Computed values

Q: What does DFT-PBEsol give for CdS (space group Fm-3m) (on the lattice of MnS)?
A: The shear modulus (Hill average) is 63.64 GPa, the Young's modulus (Hill average) is 175.9 GPa, the elastic constant C11 is 471.3 GPa, the elastic constant C12 is 138.0 GPa, the elastic constant C44 is 28.95 GPa and the Poisson's ratio (Hill average) is 0.382.
When unstrained CdS (P63mc) is measured, the Young's modulus is 45 GPa. When unstrained CdS (hexagonal, P63mc) is measured, the shear modulus is 15 GPa (293 K, polycrystal average from single-crystal data) and the Poisson's ratio is 0.38 (polycrystal, 293 K).

Task: estimate the DFT-PBEsol result for rock-salt MgSe (space group Fm-3m).
Answer: mean electron mass 0.28 m_e

Task: estimate the DFT-PBEsol result for hexagonal Ni2SSe (space group P-6m2) (remark: without LO-TO splitting).
Answer: top optical phonon 242 cm-1

Task: estimate the DFT-PBEsol result for Ba2OsAlS6 (space group Fm-3m).
Answer: density of states within about 0.2 eV of the Fermi level 0.745 states/eV per atom, shear modulus (Hill average) 34.96 GPa, Young's modulus (Hill average) 92.14 GPa, elastic constant C11 135.3 GPa, elastic constant C12 58.73 GPa and elastic constant C44 32.92 GPa